| crystal | symmetry | method | theoretical band gap [eV] |
|---|---|---|---|
| AgAuBr4 | P-42c, #112 | r2SCAN+rVV10 | 0.34 |